Calculated properties

r2SCAN gives Cd at the Pd position (Cd_Pd) (site 2 of 3) in hexagonal PtPd5 [P-6m2] (substituted fraction x = 1/45) an electronic DOS in a window of about ±0.4 eV centered on the Fermi energy of 1.700 states/eV per atom.

AM05 predicts that tetragonal ordered Ag3In0.25Al0.75 [P4/mmm] (remark: doubtful) has an electronic DOS in a window of about ±0.4 eV centered on the Fermi energy of 0.322 states/eV per atom.

r2SCAN+D3(BJ) gives Ta at the Sc position (Ta_Sc) (site 2 of 3) in tetragonal LaSc3Zn4 [P4/mmm] (substituted fraction x = 1/12) an electronic DOS in a window of about ±0.4 eV centered on the Fermi energy of 0.806 states/eV per atom.

HSE06 predicts that Fe at the Ni position (Fe_Ni) in tetragonal NiZnGa [P42/mmc] (with 25% iron) has an electronic DOS in a window of about ±0.4 eV centered on the Fermi energy of 0.268 states/eV per atom.

PBEsol predicts that monoclinic tungsten diphosphide has an electronic DOS in a window of about ±0.4 eV centered on the Fermi energy of 0.304 states/eV per atom.

PBEsol predicts that a neutral Sn-on-Ge antisite defect (Sn_Ge) (site 5 of 7) in orthorhombic SnGe11 [Pmm2] (supercell of 24 atoms) has an electronic DOS in a window of about ±0.4 eV centered on the Fermi energy of 0.055 states/eV per atom.

vdW-DF-C09 gives O at the N position (O_N) (next to 3 Hf and 3 V) in rhombohedral Hf2TiVN4 [R-3m] (with 25% oxygen) an electronic DOS in a window of about ±0.4 eV centered on the Fermi energy of 0.486 states/eV per atom, an electron spin polarization in an energy window around E_F of 15.75 %, a total spin moment m_s of the cell of 1.052 μB and a maximum site-projected spin moment of 1.019 μB.

BEEF-vdW gives tetragonal LaSc2Ga2 [I4/mmm] an electronic DOS in a window of about ±0.4 eV centered on the Fermi energy of 1.079 states/eV per atom.

LDA predicts that tetragonal Ni15Sn4Sb [P4/mmm] (remark: doubtful: the average over energy may be far from the value at the Fermi level itself, and can even change the other way) has an electronic DOS in a window of about ±0.4 eV centered on the Fermi energy of 0.645 states/eV per atom.

PBEsol predicts that a neutral Se vacancy (site 1 of 4) in HfZr2TaSe8 [C2/m] (24-atom cell) has an electronic DOS in a window of about ±0.4 eV centered on the Fermi energy of 0.355 states/eV per atom.

HSE06 gives Zn at the Sc position (Zn_Sc) in rocksalt scandium monosulfide [Fm-3m] (with 12.5% zinc) an electronic DOS in a window of about ±0.4 eV centered on the Fermi energy of 0.497 states/eV per atom.

optPBE-vdW gives Nb at the Ti position (Nb_Ti) (site 2 of 2) in tetragonal titanium trialuminide [I4/mmm] (with 12.5% niobium) an electronic DOS in a window of about ±0.4 eV centered on the Fermi energy of 0.372 states/eV per atom.

r2SCAN gives orthorhombic PdAu2Ag5 [Pbam] an electronic DOS in a window of about ±0.4 eV centered on the Fermi energy of 0.276 states/eV per atom.

PBEsol predicts that rocksalt lanthanum monotelluride has an electronic DOS in a window of about ±0.4 eV centered on the Fermi energy of 0.655 states/eV per atom.

HISS predicts that cubic LaY3Po4 [Pm-3m] (remark: doubtful: the k-mesh, or the interpolation on it, may be too coarse) has an electronic DOS in a window of about ±0.4 eV centered on the Fermi energy of 0.673 states/eV per atom.

HSEsol gives tetragonal BaAg4Sb2 [P42/mnm] an electronic DOS in a window of about ±0.4 eV centered on the Fermi energy of 0.173 states/eV per atom.

WC predicts that Si at the Ga position (Si_Ga) in hexagonal GaAl2C [P63/mmc] (with 25% silicon) has an electronic DOS in a window of about ±0.4 eV centered on the Fermi energy of 0.234 states/eV per atom.

r2SCAN predicts that a neutral Co-on-Mg antisite in MgTaRuCo [F-43m] (32-atom cell) has an electronic DOS in a window of about ±0.4 eV centered on the Fermi energy of 0.247 states/eV per atom, an electron spin polarization in an energy window around E_F of 36.28 %, a total spin moment m_s of the cell of 3.208 μB and a maximum site-projected spin moment of 2.025 μB.

HSE06 gives a neutral Os vacancy in Sr2TiOsO6 [Fm-3m] (40-atom cell) (remark: doubtful: the run may have ended in a false, metastable or unconverged electronic or spin state) an electronic DOS in a window of about ±0.4 eV centered on the Fermi energy of 0.251 states/eV per atom.

r2SCAN+SOC gives Hf9InGa26 [I-4m2] an electronic DOS in a window of about ±0.4 eV centered on the Fermi energy of 0.253 states/eV per atom.

r2SCAN gives monoclinic BaSbAs [P21/m] an electronic DOS in a window of about ±0.4 eV centered on the Fermi energy of 0.305 states/eV per atom.

TM gives Hf at the Pd position (Hf_Pd) in pyrite-type palladium diselenide (substituted fraction x = 1/8) an electronic DOS in a window of about ±0.4 eV centered on the Fermi energy of 0.630 states/eV per atom.

vdW-DF gives a neutral Nb-on-Pd antisite defect (Nb_Pd) (site 5 of 5) in tetragonal NbPd14Ag [P4/mmm] (supercell of 32 atoms) an electronic DOS in a window of about ±0.4 eV centered on the Fermi energy of 0.798 states/eV per atom.

LDA gives orthorhombic Y2Co4GaGe3 [C222] an electronic DOS in a window of about ±0.4 eV centered on the Fermi energy of 0.805 states/eV per atom.

r2SCAN gives Mg at the In position (Mg_In) (site 3 of 5) in tetragonal Ca3In12Sn [P4/mmm] (substituted fraction x = 1/24) an electronic DOS in a window of about ±0.4 eV centered on the Fermi energy of 0.449 states/eV per atom.

optB88-vdW gives monoclinic TiNb2Si5Ge [C2] an electronic DOS in a window of about ±0.4 eV centered on the Fermi energy of 0.298 states/eV per atom.

r2SCAN predicts that W substituting for Hf (site 2 of 2) in Hf3Ta4C7 [P-1] (1 in 6) has an electronic DOS in a window of about ±0.4 eV centered on the Fermi energy of 0.276 states/eV per atom.

r2SCAN+D3(BJ)-ATM gives Ca at the Ba position (Ca_Ba) (site 1 of 2) in trigonal Ba3Hf2InO9 [P-3m1] (substituted fraction x = 1/6) an electronic DOS in a window of about ±0.4 eV centered on the Fermi energy of 0.765 states/eV per atom.

HSE06 predicts that ScAgGa [P-6m2] has an electronic DOS in a window of about ±0.4 eV centered on the Fermi energy of 0.489 states/eV per atom, a shear modulus (VRH average) of 52.45 GPa, an E_VRH of 131.7 GPa, a single-crystal elastic constant C11 of 189.5 GPa, a single-crystal elastic constant C12 of 67.47 GPa and a single-crystal elastic constant C13 of 47.97 GPa.

r2SCAN predicts that Sn at the Ga position (Sn_Ga) in tetragonal Ca5GaGe2 [I4/mcm] (substituted fraction x = 1/4) (remark: doubtful: the average over energy may be far from the value at the Fermi level itself, and can even change the other way) has an electronic DOS in a window of about ±0.4 eV centered on the Fermi energy of 0.538 states/eV per atom.

LAK predicts that a neutral missing Sn atom (V_Sn) in trigonal Sc3Ir2NiSn3 [P31m] (supercell of 27 atoms) has an electronic DOS in a window of about ±0.4 eV centered on the Fermi energy of 0.414 states/eV per atom.

r2SCAN+rVV10 predicts that trigonal Li2Mn2TiSe6 [P-31m] has an electronic DOS in a window of about ±0.4 eV centered on the Fermi energy of 0.364 states/eV per atom, an electron spin polarization in an energy window around E_F of 93.25 % and a maximum site-projected spin moment of 3.938 μB.